Computed values

| Compound | Case | Functional | Remark | Thermodynamic threshold (T = 0 K) [eV] |
|---|---|---|---|---|
| gas-phase ion-pair formation e⁻ + HfH(NMe2)2 → Hf(NMe2)2⁺ + H⁻ + e⁻ | - | r2SCAN-D4//ωB97X-D3(BJ) | not checked against measurements | 8.09 |
| gas-phase dissociative electron attachment e⁻ + Si(NH2)(OMe)2 → Si(OMe)2 + NH2⁻ | - | PBE0-D3(BJ)//ωB97X-D3(BJ) | not checked against measurements | 1.98 |
| gas-phase negative ion formation via e⁻ + HfFCl3 → HfCl3 + F⁻ | - | B2GP-PLYP-D3(BJ)//ωB97X-D3(BJ) | not checked against measurements | 3.50 |
| gas-phase ion-pair formation e⁻ + IrMe → Ir⁻ + CH3⁺ + e⁻ | - | B2GP-PLYP-D3(BJ)//ωB97X-D3(BJ) | not checked against measurements | 11.13 |
| electron-attachment-induced NH2 loss from gas-phase MgBr(NH2) giving MgBr⁻ | - | CCSD(T)//ωB97X-D3(BJ) | not checked against measurements | 1.90 |
| the gas-phase dissociative ionization e⁻ + GeOBr2 → GeBr2⁺ + O + 2 e⁻ | - | r2SCAN-D4//ωB97X-D3(BJ) | not checked against measurements | 13.03 |
| gas-phase EI fragmentation pathway SiH(NCO) + e⁻ → [SiH]⁺ + NCO + 2e⁻ | - | B2GP-PLYP-D3(BJ)//ωB97X-D3(BJ) | not checked against measurements | 12.65 |
| gas-phase negative ion formation via e⁻ + TaOCl2 → TaCl2 + O⁻ | - | ωB97M-V//ωB97X-D3(BJ) | not checked against measurements; a ground state's spin is unsure | 6.57 |
| electron-impact ion-pair formation from gas-phase InCl3(CO) producing InCl3⁻ and CO⁺ | - | B2GP-PLYP-D3(BJ)//ωB97X-D3(BJ) | not checked against measurements | 11.97 |
| gas-phase ion-pair dissociation e⁻ + VOF2 → VOF⁺ + F⁻ + e⁻ | - | ωB97M-V//ωB97X-D3(BJ) | not checked against measurements | 10.99 |
| the gas-phase ion-pair formation e⁻ + Rh(OAc)3 → Rh(OAc)2⁺ + OAc⁻ + e⁻ | - | r2SCAN-D4//ωB97X-D3(BJ) | not checked against measurements; a ground state's spin is unsure | 8.48 |
| gas-phase negative ion formation via e⁻ + InH2I → InH2 + I⁻ | - | B2GP-PLYP-D3(BJ)//ωB97X-D3(BJ) | not checked against measurements | 0.19 |
| the gas-phase ion-pair formation e⁻ + BrF4 → BrF3⁺ + F⁻ + e⁻ | - | PBE0-D3(BJ)//ωB97X-D3(BJ) | not checked against measurements | 9.90 |
| the gas-phase dissociative electron attachment e⁻ + Y(EtCp)3 → Y(EtCp)2 + EtCp⁻ | - | r2SCAN-D4//ωB97X-D3(BJ) | not checked against measurements | 2.24 |
| appearance of Cl⁺ from gaseous BCl2(OH) under electron impact (co-products: BCl(OH) + 2 e⁻) | - | CCSD(T)//ωB97X-D3(BJ) | not checked against measurements | 18.01 |
| gas-phase dissociative ionization e⁻ + AgCl(PMe3) → AgCl⁺ + PMe3 + 2 e⁻ | - | B2GP-PLYP-D3(BJ)//ωB97X-D3(BJ) | not checked against measurements | 11.86 |
| I⁻ formation via the gas-phase ion-pair process FeI + e → I⁻ + Fe⁺ + e | - | r2SCAN-D4//ωB97X-D3(BJ) | not checked against measurements; a ground state's spin is unsure | 7.32 |
| gas-phase ion-pair formation e⁻ + ScCl2(SMe) → ScCl(SMe)⁺ + Cl⁻ + e⁻ | - | ωB97M-V//ωB97X-D3(BJ) | not checked against measurements | 8.16 |
| electron-impact ion-pair formation from gas-phase HfF(NH3) producing HfF⁻ and NH3⁺ | - | B2GP-PLYP-D3(BJ)//ωB97X-D3(BJ) | not checked against measurements | 10.97 |
| the gas-phase ion-pair formation e⁻ + La(tBu)Cl2 → La(tBu)Cl⁺ (rearranged) + Cl⁻ + e⁻ | - | PBE0-D3(BJ)//ωB97X-D3(BJ) | not checked against measurements | 6.85 |
| gas-phase dissociative ionization e⁻ + GeMe3(CH2Ph) → GeMe3⁺ + CH2Ph + 2 e⁻ | - | ωB97M-V//ωB97X-D3(BJ) | not checked against measurements | 9.22 |
| gas-phase dissociative electron attachment e⁻ + MoO2Cl(OiPr) → MoO2Cl + OiPr⁻ | - | PBE0-D3(BJ)//ωB97X-D3(BJ) | not checked against measurements | 2.59 |
| gas-phase negative ion formation via e⁻ + POI → PI + O⁻ | - | B2GP-PLYP-D3(BJ)//ωB97X-D3(BJ) | not checked against measurements | 4.83 |
| the gas-phase dissociative electron attachment e⁻ + CH2I → CH2 + I⁻ | - | ωB97M-V//ωB97X-D3(BJ) | not checked against measurements | -0.19 |
| the gas-phase dissociative ionization e⁻ + Rh(CO)(PH3) → Rh(PH3)⁺ + CO + 2 e⁻ | - | ωB97M-V//ωB97X-D3(BJ) | not checked against measurements | 8.39 |
| gas-phase negative ion formation via e⁻ + HfHCl → HfCl + H⁻ | - | ωB97M-V//ωB97X-D3(BJ) | not checked against measurements; spin-contaminated | 2.11 |
| the gas-phase dissociative ionization e⁻ + ScFCl2 → ScCl2⁺ + F + 2 e⁻ | - | ωB97M-V//ωB97X-D3(BJ) | not checked against measurements | 13.85 |
| FeOF⁺ formation from gas-phase FeOF2 (e⁻ + FeOF2 → FeOF⁺ + F + 2e⁻) | - | r2SCAN-D4//ωB97X-D3(BJ) | not checked against measurements; a ground state's spin is unsure | 14.38 |
| gas-phase DEA channel WCl4(OH) + e⁻ → WCl4 + OH⁻ | - | ωB97M-V//ωB97X-D3(BJ) | not checked against measurements | 1.75 |
| gas-phase dissociative ionization e⁻ + HfCp2Me2 → HfCpMe2⁺ + Cp + 2 e⁻ | - | ωB97M-V//ωB97X-D3(BJ) | not checked against measurements | 10.46 |
| the gas-phase ion-pair formation e⁻ + GaMe3(NMe3) → GaMe3⁻ + NMe3⁺ + e⁻ | - | B2GP-PLYP-D3(BJ)//ωB97X-D3(BJ) | not checked against measurements | 8.83 |
| gas-phase negative ion formation via e⁻ + CH2FCN → CHFCN + H⁻ | parent molecule: fluoroacetonitrile | B2GP-PLYP-D3(BJ)//ωB97X-D3(BJ) | not checked against measurements | 3.37 |